GGA-PBE predicts that Nb4BPTe2 (P-3m1, trigonal) (-0.75% isotropic strain within the (0001) plane) has a density of states N(E) averaged over approximately EF ± 0.2 eV of 0.582 states/eV per atom, a strain energy of 1.096 meV/atom and an average in-plane normal stress (+ tensile, − compressive) of -1.109 GPa.

LAK gives GaCo3N (Pm-3m, cubic) (remark: doubtful) a volume per atom of 10.9 Å3/atom.

GGA-PBEsol gives Zn2Mg (Fd-3m, cubic) (lattice parameters set to MgCu2 values) a mean distance to the closest neighbouring atom of 2.595 Å and a mean bond length between the Zn site and its 6 nearest neighbours of 2.454 Å.

r2SCAN meta-GGA gives TaNb2VO10 (Pm) (at 6 GPa) a computed E_gap of 1.30 eV.

PBE+U predicts that NbCo2CsO6 (Pmn2_1, orthorhombic) has an enthalpy of formation of -1.93 eV atom⁻¹.

GGA-PBE predicts that MgZn4O5 (R-3m) has a K0 of 163 GPa.

GGA-PBEsol predicts that Zr3HfN4 (R-3m, rhombohedral) (-0.75% [0001] uniaxial strain) has a volume per atom of 11.7 Å3/atom.

r²SCAN0 gives KNaI2 (R-3m) (-1.5% biaxial strain in the (0001) plane) a computed minimum direct energy gap of 5.926 eV.